DFT results

* the gas-phase reaction GaMe2(StBu) → GaMe2(SH) + Me2C=CH2: PBE0-D3(BJ) (remark: not checked against measurements) entropy change from reactants to transition state at 298 K and 1 bar, one step 39 J/(mol K)
* gas-phase ligand-exchange reaction WH(O)F$_3$ + SiH$_4$ → WH$_2$(O)F$_2$ + SiH$_3$F: ωB97X-D3(BJ) (ωB97X-V for some structures) ΔS‡ (298 K, 1 bar, singlet path, vs. separated reactants) -146.5 J/(mol K), vibrational zero-point component of Δ‡H on the singlet PES referenced to the separated reactants 8.9 kJ/mol
* the gas-phase silylation MoOF4 + SiHCl3 → MoO(SiCl3)F3 + HF: ωB97X-D3(BJ) (ωB97X-V for some structures) ΔS‡ (298 K, 1 bar, singlet path, vs. separated reactants) -159.1 J/(mol K), vibrational zero-point component of Δ‡H on the singlet PES referenced to the separated reactants -5.8 kJ/mol
* gas-phase addition MoO2(acac)2 + Si2H6 → MoO(SiH3O)(SiH3)(acac)2, acac: acetylacetonate: ωB97X-D3(BJ) ΔS‡ (298 K, 1 bar, singlet path, vs. separated reactants) -194.3 J/(mol K), vibrational zero-point component of Δ‡H on the singlet PES referenced to the separated reactants 9.2 kJ/mol
* the gas-phase protolysis Ti(CH3)Cl3 + HI → Ti(CH3)Cl2I + HCl: ωB97X-D3(BJ) ΔS‡ (298 K, 1 bar, singlet path, vs. separated reactants) -136.6 J/(mol K), vibrational zero-point component of Δ‡H on the singlet PES referenced to the separated reactants -1.0 kJ/mol
* the gas-phase protolysis Ni(dmap)2 + CH3OH → Ni(CH3O)(dmap) + Hdmap, Hdmap: 1-dimethylamino-2-propanol, dmap: 1-dimethylamino-2-propoxide: ωB97X-D3(BJ) (ωB97X-V for some structures) activation entropy ΔS‡ at 298 K and 1 bar (triplet pathway, relative to isolated reactants) -149.5 J/(mol K), vibrational zero-point energy of the triplet transition state relative to that of the isolated reactants -11.9 kJ/mol
* gas-phase ligand-exchange reaction Ti(CH$_3$)Cl$_3$ + SiH$_2$I$_2$ → TiCl$_3$I + SiH$_2$ICH$_3$: ωB97X-D3(BJ) ΔS‡ (298 K, 1 bar, singlet path, vs. separated reactants) -204.5 J/(mol K), vibrational zero-point component of Δ‡H on the singlet PES referenced to the separated reactants 10.5 kJ/mol
* abstraction Al(C$_2$H$_5$)$_3$(g) + NH$_2$(g) → Al(C$_2$H$_4$)(C$_2$H$_5$)$_2$(g) + NH$_3$(g): ωB97X-D3(BJ) ΔS‡ (298 K, 1 bar, doublet path, vs. separated reactants) -163.4 J/(mol K), ZPE(TS) − ΣZPE(isolated reactants) for the doublet path 4.4 kJ/mol
* gas-phase proton-transfer reaction Al(CH$_3$)$_2$Cl + H$_2$O$_2$ → Al(CH$_3$)(OOH)Cl + CH$_4$: ωB97X-D3(BJ) ΔS‡ (298 K, 1 bar, singlet path, vs. separated reactants) -162.2 J/(mol K), vibrational zero-point component of Δ‡H on the singlet PES referenced to the separated reactants -3.7 kJ/mol
* the gas-phase protolysis MoF5 + H2O2 → Mo(OOH)F4 + HF: ωB97X-D3(BJ) ΔS‡ (298 K, 1 bar, doublet path, vs. separated reactants) -176.0 J/(mol K), ZPE(TS) − ΣZPE(isolated reactants) for the doublet path -2.6 kJ/mol
* the gas-phase abstraction Rh(EtCp)(CO)2 + Cl → Rh(cyclo[C(CH2CH2)CHCHCHCH])(CO)2 + HCl: ωB97X-D3(BJ) ΔS‡ (298 K, 1 bar, doublet path, vs. separated reactants) -122.3 J/(mol K), ZPE(TS) − ΣZPE(isolated reactants) for the doublet path -19.6 kJ/mol
* gas-phase reaction HfCp2Cl2 + Si(NH2)4 → Hf(NH2)Cp2Cl + SiCl(NH2)3, second reactant: a molecular model of an amino group; surface modeled: silicon nitride: ωB97X-D3(BJ) ΔS‡ (298 K, 1 bar, singlet path, vs. separated reactants) -181.3 J/(mol K), vibrational zero-point component of Δ‡H on the singlet PES referenced to the separated reactants 3.4 kJ/mol
* gas-phase proton-transfer reaction InCl$_3$ + CH$_3$SH → In(CH$_3$S)Cl$_2$ + HCl: ωB97X-D3(BJ) ΔS‡ (298 K, 1 bar, singlet path, vs. separated reactants) -157.4 J/(mol K), vibrational zero-point component of Δ‡H on the singlet PES referenced to the separated reactants -3.0 kJ/mol
* gas-phase proton-transfer reaction Ta(CH$_3$O)$_2$(OH)$_3$ + H$_2$O → Ta(CH$_3$O)(OH)$_4$ + CH$_3$OH: ωB97X-D3(BJ) ΔS‡ (298 K, 1 bar, singlet path, vs. separated reactants) -163.0 J/(mol K), vibrational zero-point component of Δ‡H on the singlet PES referenced to the separated reactants 0.5 kJ/mol
* gas-phase proton-transfer reaction Si(OCH$_3$)$_4$ + CH$_3$SH → Si(OCH$_3$)$_3$(SCH$_3$) + CH$_3$OH: ωB97X-D3(BJ) ΔS‡ (298 K, 1 bar, singlet path, vs. separated reactants) -186.9 J/(mol K), vibrational zero-point component of Δ‡H on the singlet PES referenced to the separated reactants 4.9 kJ/mol
* the gas-phase protolysis WO(NH2)2F2 + NH3 → WO(NH2)3F + HF: ωB97X-D3(BJ) ΔS‡ (298 K, 1 bar, singlet path, vs. separated reactants) -152.7 J/(mol K), vibrational zero-point component of Δ‡H on the singlet PES referenced to the separated reactants 3.1 kJ/mol
* gas-phase silyl group transfer between YCl$_3$ and Si$_2$Cl$_6$ producing Y(SiCl$_3$)Cl$_2$ and SiCl$_4$: ωB97X-D3(BJ) ΔS‡ (298 K, 1 bar, singlet path, vs. separated reactants) -187.1 J/(mol K), vibrational zero-point component of Δ‡H on the singlet PES referenced to the separated reactants 2.5 kJ/mol
* gas-phase ligand-exchange reaction MoO(CH$_3$)Cl$_3$ + Al(CH$_3$)$_3$ → MoO(CH$_3$)$_2$Cl$_2$ + Al(CH$_3$)$_2$Cl: ωB97X-D3(BJ) ΔS‡ (298 K, 1 bar, singlet path, vs. separated reactants) -205.1 J/(mol K), vibrational zero-point component of Δ‡H on the singlet PES referenced to the separated reactants 8.8 kJ/mol
* the gas-phase abstraction CrO2Cl2 + SiH3 → CrO2Cl + SiH3Cl: ωB97X-D3(BJ) ΔS‡ (298 K, 1 bar, doublet path, vs. separated reactants) -131.2 J/(mol K), ZPE(TS) − ΣZPE(isolated reactants) for the doublet path 1.6 kJ/mol
* abstraction Ga(C$_2$H$_5$)$_3$(g) + CH$_3$(g) → Ga(C$_2$H$_4$)(C$_2$H$_5$)$_2$(g) + CH$_4$(g): ωB97X-D3(BJ) ΔS‡ (298 K, 1 bar, doublet path, vs. separated reactants) -137.1 J/(mol K), ZPE(TS) − ΣZPE(isolated reactants) for the doublet path -1.5 kJ/mol
* gas-phase silyl group transfer between HfCl$_4$ and Si$_2$Cl$_6$ producing Hf(SiCl$_3$)Cl$_3$ and SiCl$_4$: ωB97X-D3(BJ) ΔS‡ (298 K, 1 bar, singlet path, vs. separated reactants) -187.3 J/(mol K), vibrational zero-point component of Δ‡H on the singlet PES referenced to the separated reactants 2.8 kJ/mol
* the gas-phase silylation Co(acac)2 + SiH2Cl2 → Co(SiHCl2)(acac) + Hacac, Hacac: acetylacetone (enol), acac: acetylacetonate: ωB97X-D3(BJ) ΔS‡_quartet at 298 K and 1 bar versus separated reactants -158.8 J/(mol K), zero-point contribution to the activation enthalpy from separated reactants, quartet path -5.9 kJ/mol
* RhCl₃ + H₂O₂ → Rh(OOH)Cl₂ + HCl (gas-phase protonolysis): ωB97X-D3(BJ) (remark: a ground state's spin is unsure) ΔS‡ (298 K, 1 bar, singlet path, vs. separated reactants) -173.3 J/(mol K), vibrational zero-point component of Δ‡H on the singlet PES referenced to the separated reactants -5.3 kJ/mol
* the gas-phase protolysis MoH2Cp2 + HBr → MoHCp2Br + H2: ωB97X-D3(BJ) ΔS‡ (298 K, 1 bar, singlet path, vs. separated reactants) -134.1 J/(mol K), vibrational zero-point component of Δ‡H on the singlet PES referenced to the separated reactants 3.8 kJ/mol